{"formula": "α-Th2Fe7", "lab value": "saturation moment per atom 1.07 μB (Ce2Ni7 type, 0 K)", "xc": "r2SCAN", "net magnetic moment μ [μB/atom]": 1.71}
{"formula": "YMn2Si2C", "sg": "P4/mmm", "xc": "r2SCAN", "net magnetic moment μ [μB/atom]": 0.00}
{"formula": "Sr2Ni5Cu5", "sg": "Pmmm", "xc": "r2SCAN", "net magnetic moment μ [μB/atom]": 0.05}
{"formula": "MnTi6S12", "sg": "C2/m", "xc": "r2SCAN", "net magnetic moment μ [μB/atom]": 0.18}
{"formula": "FePd8Al2", "sg": "C2/m", "xc": "r2SCAN", "net magnetic moment μ [μB/atom]": 0.35}
{"formula": "Sc2PdGe2", "sg": "C2/m", "xc": "r2SCAN", "net magnetic moment μ [μB/atom]": 0.09}
{"formula": "Ti2In", "sg": "I4/mmm", "xc": "r2SCAN", "net magnetic moment μ [μB/atom]": 0.00}
{"formula": "V9Mo2", "sg": "C2/m", "xc": "r2SCAN", "net magnetic moment μ [μB/atom]": 0.08}
{"formula": "AgHg2PdF8", "sg": "P2/m", "xc": "r2SCAN", "net magnetic moment μ [μB/atom]": 0.00}
{"formula": "SrLa4Zn5", "sg": "P4/mmm", "xc": "r2SCAN", "net magnetic moment μ [μB/atom]": 0.00}
{"formula": "RbFeTeO6", "sg": "P312", "xc": "r2SCAN+U", "net magnetic moment μ [μB/atom]": 0.33}
{"formula": "YHg2", "sg": "P6/mmm", "xc": "r2SCAN", "net magnetic moment μ [μB/atom]": 0.08}
{"formula": "Y5Al", "sg": "Cmmm", "xc": "r2SCAN", "net magnetic moment μ [μB/atom]": 0.00}
{"formula": "CdMnIn2Cl6", "sg": "R-3", "xc": "r2SCAN+U+rVV10", "net magnetic moment μ [μB/atom]": 0.00}
{"formula": "chromium pentafluoride", "sg": "Pnma", "xc": "r2SCAN+U+rVV10", "net magnetic moment μ [μB/atom]": 0.00}
{"formula": "FeIr", "sg": "C2/m", "xc": "r2SCAN", "net magnetic moment μ [μB/atom]": 0.00}